3C-SiC (F-43m), Pt on C's site, neutral, 1e20 defects/cm³ / PBEsol (partly with r2SCAN force constants) + T-matrix and Boltzmann transport (remark: the same calculation in r2SCAN missed its lab check; from a small supercell, whose images affect the defect strongly) / average phonon-defect scattering rate at 2 THz due to force-constant changes only: 0.18 ns⁻¹ / average phonon-defect scattering rate at 3 THz due to force-constant changes only: 1.2 ns⁻¹ / average phonon-defect scattering rate at 4 THz due to force-constant changes only: 5.5 ns⁻¹ / average phonon-defect scattering rate at 6 THz due to force-constant changes only: 150 ns⁻¹ / average phonon-defect scattering rate at 8 THz due to force-constant changes only: 140 ns⁻¹ / average phonon-defect scattering rate at 12 THz due to force-constant changes only: 96 ns⁻¹